First-principles data

## bare amorphous HfO2 substrate, O atom (in C2H5O; bonded to C, and to Hf of the surface; accepting an H bond from O) of reacted EtOH (split into C2H5O (on Hf) and H (on O)), surface coverage 0.84 nm⁻²
r2SCAN+rVV10 results
remark: one small patch, and a learned potential made the glass; other products may be lower
bond length O-C: 1.42 Å
bond length O-Hf (to the surface): 2.00 Å
hydrogen-bond length from H to its acceptor (accepted from O): 1.60 Å
height above the adsorbate-free surface's top heavy atom: 0.1 Å